Compound	Space group	Theory	Volume [Å³ per atom]
Ca3MnGa3Ge2	P-62m	r²SCAN	20.7